DFT results

Crystal	Space group	Theory	Energy relative to the body-centred cubic (bcc) structure [meV atom⁻¹]
orthorhombic xenon	Fmmm	vdW-DF3-opt2	19.13